First-principles data

bare TiO2(101) in the anatase structure, reaction AlMe3 → AlMe2* + Me* (dissociative adsorption), A_cell = 1.16 nm²; r²SCAN+rVV10 (remark: not checked against measurements); adsorption energy before reaction (negative if bound) -1.67 eV; reaction energy (from the separated reactants to the product) -1.87 eV; reaction energy (from the separated reactants to the product, at the best site found) -2.02 eV
monoclinic (P21/c) Hf0.5Zr0.5O2 with Sc on 3.12% of the cation sites and F on 1.56% of the anion sites, stress-free, one quasi-random Zr16Hf15ScO63F cell; DFT-HSE06 (remark: not checked against measurements); mean optical permittivity 4.36
amorphous mixed oxide of indium, gallium and zinc in the atomic proportions 4:1:1, In atom (bonded to 5 O; 3.08 Å from the defect) at an O vacancy holding one H (charge -1; as H on metal; the missing O was bonded to 3 In; nearest metals In at 2.0 Å, In at 2.1 Å, In at 2.3 Å, In at 3.1 Å and In at 3.3 Å); LAK on r²SCAN geometries (remark: such values missed their lab check, which had only other elements; a learned potential made the glass; metals trap two of the electrons, and in HSE06 such forms are almost never as stable as charge +1; includes a lasting rearrangement of the glass); quadrupole coupling C_Q of ¹¹⁵In 216 MHz
TiHBr3 + AlH3 → TiH2Br2 + AlH2Br (gas-phase ligand exchange); collision-limit rate theory on ωB97M-V//ωB97X-D3(BJ) (remark: not checked against measurements; no saddle was found, and the real rate may be far lower; the pair may be trapped as a complex); log10 of an upper bound on the reaction probability per collision (100 °C, high-pressure limit) -2.7; log10 of an upper bound on the reaction probability per collision (200 °C, high-pressure limit) -1.8; log10 of an upper bound on the reaction probability per collision (300 °C, high-pressure limit) -1.3; log10 of an upper bound on the reaction probability per collision (400 °C, high-pressure limit) -0.9
zinc-blende InP in F-43m, O on P's site next to Si on In's site, charge +2, Cs symmetry, local vibrational mode: the 7th highest of 7 found about its light atoms, in a phonon gap; DFT-r2SCAN (remark: its lab check passed, but had no case like this; the defect has a further local mode, which wasn't calculated); isotope shift of the harmonic wavenumber (¹⁸O in place of ¹⁶O at the defect's O) -2.0 cm-1; isotope shift of the harmonic wavenumber (³⁰Si in place of ²⁸Si at the defect's Si) -1.9 cm-1
wurtzite ZnO in No. 186, pair made of a silver dopant on a zinc site and a hydrogen interstitial, charge +1, spin 1/2, about Cs symmetry, nucleus: O with 3 Zn at 1.94 to 2.01 Å and 1 Ag at 2.02 Å, 2.02 Å from the atom with the most spin, mean of 2 alike; DFT-HSE06 (remark: sensitive to the k-mesh); principal ¹⁷O hyperfine value (smallest in size) 6.39 MHz; principal ¹⁷O hyperfine value (middle in size) 6.92 MHz; principal ¹⁷O hyperfine value (largest in size) -67.4 MHz; core-polarization part of the isotropic ¹⁷O hyperfine coupling 21.0 MHz
W(CH3)F5 + Al(CH3)3 → W(CH3)2F4 + Al(CH3)2F (gas-phase ligand exchange); ωB97X-D3(BJ) (ωB97X-V for some structures); transition-state entropy at 298 K and 1 bar (relative to the separated reactants, singlet path, step 2 of 2) -194.7 J/(mol K); zero-point contribution to the transition-state enthalpy (relative to the separated reactants, singlet path, step 2 of 2) 8.8 kJ/mol
α-cristobalite SiO2(101) with 2.4 OSiMe3 and 2.4 OH per nm², band of the symmetric C-H stretch of CH3 bonded to Si (the lower in wavenumber of 2 such; one mode per cell) at the reacting site after the step O-H* + HfCl4 → O-HfCl3* + HCl, 1.6 nm² cell; rev-vdW-DF2 (remark: not checked against measurements; one of several forms of this termination; the product may have lower forms); infrared intensity (per cell, field normal to the surface) 0.2 km/mol
alpha-Al2O3, pair made of a magnesium dopant on an aluminum site and a zinc dopant on an aluminum site, lowest-energy configuration for each charge state; DFT-HSE06 (remark: the supercell may bias an open shell's anisotropy; not checked against measurements); change in formation energy at a hydrostatic volume change of -1.5% (charge -1, Fermi level at the valence band top) 219 meV; change in formation energy at a hydrostatic volume change of +1.5% (charge -1, Fermi level at the valence band top) -221 meV; change in formation energy at -2% biaxial strain in the (001) plane (charge -1, Fermi level at the valence band top) 428 meV; change in formation energy at +2% biaxial strain in the (001) plane (charge -1, Fermi level at the valence band top) -706 meV; change in formation energy at -1% strain under uniaxial stress along [100] in the most favourable orientation (charge -1, Fermi level at the valence band top) 63 meV; change in formation energy at +1% strain under uniaxial stress along [100] in the most favourable orientation (charge -1, Fermi level at the valence band top) -140 meV
SiH2I2 on NiSi(111), Ni/Si-terminated, precovered with EtCp at 1.9 nm⁻², slab cell with a surface area of 1.54 nm²; rev-vdW-DF2; shortest bond from adsorbate Si to surface Ni 2.34 Å; shortest bond from adsorbate Si to surface Si 2.51 Å; shortest bond from adsorbate H to surface Ni 1.53 Å; longest I-Si bond length within the adsorbate 2.61 Å; longest Si-H bond length within the adsorbate 1.80 Å
an isolated pair of neutral La and Pb atoms, lowest electronic state found, head-on collision, by centre-of-mass energy; scalar-relativistic ωB97M-V (remark: not checked against measurements; lacks spin-orbit coupling, which matters here); distance of closest approach (at 1 eV) 2.263 Å; distance of closest approach (at 3 eV) 2.146 Å; distance of closest approach (at 10 eV) 1.928 Å; distance of closest approach (at 30 eV) 1.661 Å; distance of closest approach (at 100 eV) 1.334 Å
uncovered (111) face of rhodium, band of the symmetric Rh-C stretch of CH bonded to two C and Rh (mixed with the skeletal bend at CH bonded to two C and Rh; 2 modes per cell) at the reacting site after the step RuCp2 → Ru(C5H5)* + C5H5*, 1.0 nm² per periodic cell; r²SCAN+rVV10 (remark: not checked against measurements; the product may have lower forms); infrared intensity (per cell, field normal to the surface) 0.2 km/mol
isolated Ru adatom on a pseudomorphic Zn monolayer on Cu(100); transition-state theory on PBEsol with r²SCAN+rVV10's prefactor (remark: not checked against measurements; the adatom is metastable, as it's lower once it enters or rearranges the surface; the adatom is partly embedded, or the surface buckles under it; functionals disagree on its spin; the added element's arrangement is assumed); rate per path of hopping in the easiest direction (25 °C) 550 s⁻¹; rate per path of hopping in the easiest direction (100 °C) 52000 s⁻¹; rate per path of hopping in the easiest direction (250 °C) 9.1e+06 s⁻¹; rate per path of hopping in the easiest direction (400 °C) 1.6e+08 s⁻¹
Zn2SnO4 (P4122):Ta_Sn 12.5%, 1.5×10²¹ cm⁻³, periodic neutral impurities, r2SCAN lattice of the undoped host, spin-orbit coupling neglected; DFT-r2SCAN (remark: not checked against measurements); number of free electrons per dopant 1
ZnGaInO4 in No. 10, pair made of a tungsten dopant on an indium site and a zinc-on-gallium antisite, Ga and Zn ordered in rows, charge 0, spin 1, on the In site with 6 O at a mean 2.19 Å, about Cs symmetry, nucleus: Zn with 4 O at 1.93 to 2.05 Å, 3.56 Å from the atom with the most spin, mean of 2 alike; DFT-HSE06 (remark: sensitive to the k-mesh; the isotropic part lacks core polarization); principal ⁶⁷Zn hyperfine value (smallest in size) 2.47 MHz; principal ⁶⁷Zn hyperfine value (middle in size) 2.54 MHz; principal ⁶⁷Zn hyperfine value (largest in size) 3.03 MHz
zinc blende GaAs in No. 216, pair made of a silicon dopant on an arsenic site and a zinc dopant on a gallium site, charge 0, atom: Si with 3 Ga at 2.38 to 2.39 Å and 1 Zn at 2.53 Å, part of the defect; DFT-r2SCAN; Bader charge of Si (ground state) -0.10 e